First-principles data

| compound | system | method | remark | log10 of the reaction probability per collision (250 °C) |
|---|---|---|---|---|
| TiN (100), bare | reaction Ru(tmm)(CO)3 → Ru(tmm)(CO)2* + CO* (Ru(tmm)(CO)3 = tricarbonyl(trimethylenemethane)ruthenium) at a full inhibitor layer of phenylphosphonic acid (bound by PhPO3H2 → PC6H6O3* + ½ H2; 4.5 per nm²), 1.78 nm² cell, gas at 10 Pa | transition-state theory on optB88-vdW//r2SCAN+rVV10 | not checked against measurements; from a constrained structure, not a true saddle; with estimated vibrations | -44.8 |